Calculated properties

Within MACE-MPA-0 (machine-learned potential), Rb2In2As2O in C2/m is found to have an energy of formation of -0.76 eV per atom.
Within WC, AlPdZrLi in P-43m, #215 (remark: doubtful: it includes the strain energy of another functional's geometry) is found to have an energy of formation of -0.51 eV per atom.
ordered Hf2Te0.5S0.5 in P-6m2, #187 (P-6m2 order with 50% unlike pairs) was studied in PET-OMAD-S (machine-learned potential), where its energy of formation equals -0.74 eV per atom.
Within GGA-PBEsol, Tl2PdBr4Cl2 in I4/mmm, #139 is found to have an energy of formation of -0.70 eV per atom.
V2Ta4Ge5 in Ibam, #72 was studied in r²SCAN, where its energy of formation equals -0.35 eV per atom.
Co5Ge in Cmmm, #65 was studied in MACE-MPA-0 (machine-learned potential), where its energy of formation equals -0.04 eV per atom.
Y4La in Cmmm, #65 was studied in HSE, where its energy of formation equals 0.02 eV per atom.
FeLa2MgO6 in R-3, #148 was studied in BEEF-vdW (remark: doubtful: it includes the strain energy of another functional's geometry), where its energy of formation equals -2.74 eV per atom.
VMnKF6 in P312, #149 was studied in GGA-PBEsol, where its energy of formation equals -2.67 eV per atom.
La2CoPtO6 in P21/c (spins ferromagnetic) was studied in GGA-PBEsol, where its energy of formation equals -2.19 eV per atom.
Within r²SCAN, Fe2Pt2CuNi2 in C2/m (remark: doubtful: it includes the strain energy of another functional's geometry) is found to have an energy of formation of -0.15 eV per atom.
Ni2TaB4 in Immm, #71 was studied in GGA-PBEsol, where its energy of formation equals -0.49 eV per atom.
ZrIn3Bi3Te8 in R-3m, #166 was studied in MS2 (remark: doubtful: it includes the strain energy of another functional's geometry), where its energy of formation equals -0.34 eV per atom.
Within r2SCAN+D3(BJ), C6H5IN2 in P-1, #2 is found to have an energy of formation of -0.03 eV per atom.
RuNi3Co2 in P3m1 was studied in GGA-PBEsol, where its energy of formation equals 0.10 eV per atom.
Within GGA-PBEsol, W5Ta4Al in P4/mmm, #123 is found to have an energy of formation of -0.03 eV per atom.
Al4RhCu in Cmmm, #65 was studied in r²SCAN, where its energy of formation equals -0.48 eV per atom.
CrB-type YGe was studied in HSE (remark: doubtful: it includes the strain energy of another functional's geometry), where its energy of formation equals -1.00 eV per atom.
Within GGA-PBEsol, Mn3NbHfGe4 in Fmm2, #42 is found to have an energy of formation of -0.36 eV per atom.
FeLaC2 in Cc, #9 was studied in LDA (remark: doubtful), where its energy of formation equals -0.25 eV per atom.
Within MACE-MPA-0 (machine-learned potential), NaN3 in R-3m is found to have an energy of formation of -0.21 eV per atom. As measured, it has a formation enthalpy of 0.0563 eV/atom (298 K).
Within rev-vdW-DF2, GaIn3As2Sb2 in Pm is found to have an energy of formation of -0.10 eV per atom.
Within r²SCAN, Y2NiAl4Ge2 in I4/mmm (remark: doubtful: it includes the strain energy of another functional's geometry) is found to have an energy of formation of -0.70 eV per atom.
ZrNi2Cd3 in P6/mmm was studied in r²SCAN, where its energy of formation equals 0.10 eV per atom.